Calculated properties

Formula; Space group; Case; Theory; ⟨dNN⟩ [Å]; d_min(S–first shell) [Å]; Longest S–X distance (X = first-shell neighbor) [Å]
Al2S2IBr; Cm; +1.2% shear strain between [010] and [100]; HSE06+D3; 2.310; 2.304; 2.311